crystal & system & method & remark & activation barrier from the separately adsorbed reactants [eV] \\
\hline
reaction MoCp2Cl2* + O* → Mo(cyclo[CCHCHCHCH])CpCl2* + OH* on Mo(110) precovered with 9.1 O per nm² & 1.75 nm² of surface per periodic cell & optB88-vdW//rev-vdW-DF2 & the same calculation in rev-vdW-DF2 missed its lab check on clean surfaces' barriers; the barrier may be far too high, as the path may not begin at the reactant's lowest pose & 1.83 \\
reaction Ru(dmpd)2* + O* → Ru(CH3C(CH)CHC(CH2)CH3)(dmpd)* + OH* on Ru(0001) precovered with 5.0 O per nm² & 1.59 nm² cell, dmpd: 2,4-dimethylpentadienyl & rev-vdW-DF2 & this method missed its lab check on clean surfaces' barriers & 1.15 \\
the reaction CoCl2* + SiH3* → CoCl* + SiH3Cl* on Co/Si-terminated CoSi2(110) & - & rev-vdW-DF2 & this method missed its lab check; further bonds break past the saddle & 1.06 \\
surface step NH$_2$* + O* → NH* + OH* on the (100) face of rhodium & - & optB88-vdW//rev-vdW-DF2 & the same calculation in rev-vdW-DF2 missed its lab check; the barrier may be too low, as DFT didn't follow the whole path & 0.56 \\